Calculated properties

Calculations on Sc3InN4 (Pm-3m) with SevenNet-0 (machine-learned potential) yield a ΔHf of -1.42 eV per atom. Calculations on AuBiTe2 (P3m1) with PBEsol yield a ΔHf of 0.07 eV per atom.